DFT results

LAK on r2SCAN geometries gives an O atom (bonded to 3 In and 1 Ga; 2.83 Å from the defect) at interstitial H (charge +1; as a hydroxyl; nearest metals Zn at 2.5 Å, Zn at 2.5 Å, In at 2.8 Å, In at 2.8 Å and Ga at 2.9 Å) in amorphous InGaZnO4 of low density (5.24 g/cm³) (remark: such values missed their lab check; a learned potential made the glass; includes a lasting rearrangement of the glass) a quadrupole coupling C_Q of ¹⁷O of -1.41 MHz.
r2SCAN+rVV10 gives the etch step (*O)3Si(OH) + HF(g) → (*O)3SiF + H2O(g) (HF replacing OH) on amorphous SiO2 with 1.4 free OH per nm² (at the Si that starts bonded to O at 1.62, O at 1.63, O at 1.65 and O at 1.66 Å, whose 1.62 Å bond breaks, 1.45 nm² cell) (remark: one patch of a glass that a learned potential made; one site of one small amorphous model; the surface is metastable, as it has a lower form) a calculated gap of the thin slab with its surface states (before the step) of 5.79 eV, a calculated gap of the thin slab with its surface states (at the transition state) of 5.81 eV and a calculated gap of the thin slab with its surface states (after the step, with any gaseous product gone) of 5.77 eV.
harmonic transition-state theory on r2SCAN+rVV10//rev-vdW-DF2 predicts that cyclo[CCCH₂CH₂CCCH₂CH](ads) → CCH₂CH₂CCCH₂CHC(ads) on Ru(0001) (remark: the same calculation in rev-vdW-DF2 missed its lab check on barriers) has a log10 of the forward rate constant in s⁻¹ (200 °C) of 8.5, a log10 of the forward rate constant in s⁻¹ (300 °C) of 9.3, a log10 of the forward rate constant in s⁻¹ (400 °C) of 9.8 and a log10 of the backward rate constant in s⁻¹ (300 °C) of -0.2.
r2SCAN-D4//ωB97X-D3(BJ) gives the gas-phase ion-pair formation e⁻ + GeCl3I → GeCl3⁺ + I⁻ + e⁻ (remark: not checked against measurements) a thermochemical threshold energy at 0 K of 8.02 eV.
PBEsol on HSE06 geometries gives interstitial H (charge +1; 1.4 Å into the amorphous SiO2 from the interface; nearest its centre are H at 0.0 Å, O at 1.0 Å and O at 2.3 Å) in a stack of SiO₂/Si₀.₇₅Ge₀.₂₅(001) system with the in-plane lattice parameter fixed to that of Si (remark: atoms' shifts narrowly missed their lab check; one small model of the interface; the alloy is an ordered stand-in) an initial-state Si 2p binding-energy shift caused by the defect (one atom 3.8 Å from the defect's centre) of 0.43 eV, an initial-state Si 2p binding-energy shift caused by the defect (one atom 3.9 Å from the defect's centre) of 0.36 eV and an initial-state O 1s binding-energy shift caused by the defect (one atom 3.9 Å from the defect's centre) of 0.38 eV.
transition-state theory on rev-vdW-DF2//r2SCAN+rVV10 (no better than guessing on published processes) gives the initial uptake of tricarbonyl(trimethylenemethane)ruthenium with no inhibitor on clean Ru(0001) vs. amorphous Al₂O₃ with 7.2 OH/nm² (precursor at 10 Pa) (remark: this method missed its lab check on sticking probabilities; first steps on ideal surfaces, not a film's selectivity; one patch of a glass that a learned potential made; the limits are for a further step that takes 1 s or no time; the slab has a lower form; this approach missed its lab check on selectivity; uptake on Ru(0001) may be too high) a lower limit of log10 of the uptake rate on Ru(0001) over that on Al2O3 (150 °C) of 9.8, a lower limit of log10 of the uptake rate on Ru(0001) over that on Al2O3 (250 °C) of 9.0, a lower limit of log10 of the uptake rate on Ru(0001) over that on Al2O3 (350 °C) of 8.5, a upper limit of log10 of the uptake rate on Ru(0001) over that on Al2O3 (150 °C) of 13.6, a upper limit of log10 of the uptake rate on Ru(0001) over that on Al2O3 (250 °C) of 12.2 and a upper limit of log10 of the uptake rate on Ru(0001) over that on Al2O3 (350 °C) of 12.0.
harmonic transition-state theory on RPBE//rev-vdW-DF2 gives the loss of one O atom from adsorbed MoOI₃ to the Mo(110) surface, leaving MoI₃* and O* (remark: a bond is so stretched that an adsorbate may be little more than its pieces; further bonds break past the saddle) a log10 of the backward rate constant in s⁻¹ (300 °C, per site at unit coverages) of 7.9.
harmonic transition-state theory on RPBE//rev-vdW-DF2 predicts that scission of CH₃O* into HCHO* and H* on γ-TiAl(110) terminated by Al has a log10 of the forward rate constant in s⁻¹ (200 °C) of -4.7, a log10 of the forward rate constant in s⁻¹ (300 °C) of -1.8, a log10 of the forward rate constant in s⁻¹ (400 °C) of 0.2 and a log10 of the backward rate constant in s⁻¹ (300 °C, per site at unit coverages) of 0.7.
r2SCAN+rVV10//rev-vdW-DF2 gives Ti(CH3CH(CH3)O)4 adsorbed on N/Ti-terminated TiN(100) (remark: the same calculation in rev-vdW-DF2 missed its lab check on binding energies) a harmonic free energy of adsorption at 10 Pa (200 °C) of -2.73 eV, a harmonic free energy of adsorption at 10 Pa (300 °C) of -2.34 eV and a harmonic free energy of adsorption at 10 Pa (400 °C) of -1.95 eV.
GGA-PBEsol predicts that ZrO₂ (polar orthorhombic Pca2₁) doped with Ca on 3.12% of the cation sublattice and charge-balanced by vacancies on 1.56% of O sites ((001) film at -2% biaxial strain, one quasi-random Zr31CaO63 cell) (remark: not checked against measurements) has a mean static permittivity (at fixed strain) of 24.8, a static permittivity normal to the film (at fixed strain) of 27.9, a mean optical permittivity of 5.45, a static permittivity along the long axis a (at fixed strain) of 21.1, a static permittivity along b (at fixed strain) of 25.5 and a static permittivity along the polar axis c (at fixed strain) of 27.9.
optB88-vdW//rev-vdW-DF2 gives hydrogen transfer from adsorbed SiHBr to the Si-terminated TiSi(210) surface (b < c < a setting) to form adsorbed SiBr (remark: not checked against measurements) a reaction energy (each species adsorbed separately) of 0.20 eV.
transition-state theory on rev-vdW-DF2//r2SCAN+rVV10 gives MoCl5 adsorbed on a full inhibitor layer of ethanol (bound by EtOH + OH* → C2H5O* + H2O; 3.4 per nm²), less one molecule per cell, on amorphous MoO₃ surface bearing 4.1 OH groups per square nanometer, a model of the native oxide on Mo metal (1.46 nm² cell) (remark: not checked against measurements; one patch of a glass that a learned potential made; with estimated vibrations) a Arrhenius activation energy of molecular desorption (400 °C) of 1.26 eV, a log10 of the rate constant of molecular desorption in s⁻¹ (250 °C) of 6.3, a log10 of the rate constant of molecular desorption in s⁻¹ (400 °C) of 9.0 and a log10 of the rate constant of molecular desorption in s⁻¹ (550 °C) of 10.7.
LAK on r2SCAN geometries predicts that a Ga atom (bonded to 5 O; 3.15 Å from the defect) at an O vacancy holding two H (charge +2; as one H on metal and a hydroxyl; the missing O was bonded to 1 In and 3 Zn; nearest metals Zn at 1.7 Å, Zn at 2.2 Å, Zn at 2.2 Å, In at 2.5 Å and Zn at 3.0 Å) in amorphous In-Ga-Zn oxide (In:Ga:Zn = 2:1:3) (remark: such values missed their lab check; a learned potential made the glass) has a quadrupole coupling C_Q of ⁷¹Ga of 7.6 MHz.
r2SCAN+rVV10 predicts that the etch step Cl2(g) → Cl (on a further Si) + Cl (on a further Si), with the surface's Si-Si parted (the first reaction of Cl2 near the C-Si back bond of (*Si)2CCl2; once the site has reacted with 1 Cl2; C in place of the reacting Si atom) on Cl-terminated Si(100)-(2×1) (one Cl per dimer atom) (1.18 nm² cell) (remark: includes the strain of a crowded layer) has a change in the cell's outward dipole (at the transition state, from the surface before the step) of -0.05 e Å, a Hirshfeld charge of the reacting C atom (at the transition state) of -0.10 e and a change in the cell's outward dipole (with the products adsorbed, from the surface before the step) of 0.01 e Å.
HSE06 (partly with r2SCAN force constants) + T-matrix and Boltzmann transport gives magnesium-site aluminum (Al_Mg) in periclase (MgO) (charge +1, no free-carrier scattering, 1e20 defects/cm³) (remark: the same calculation in r2SCAN missed its lab check on dopants that give free carriers; the defect's scattering is probably a little low) a lattice thermal conductivity at 200 K of 79.8 W/(m K), a lattice thermal conductivity at 400 K of 36.8 W/(m K) and a lattice thermal conductivity at 600 K of 23.3 W/(m K).
r²SCAN gives wz-GaN:Sc (25 at.% of cations) with Sc in unbroken [0001] columns (stress-free, Ga36Sc12N48 cell, uniform polarization reversal through the layered hexagonal structure) (remark: not checked against measurements) a switching barrier of 289.2 meV per formula unit and an energy of the reversed state relative to the start, with the dopants left in place of -0.1 meV per formula unit.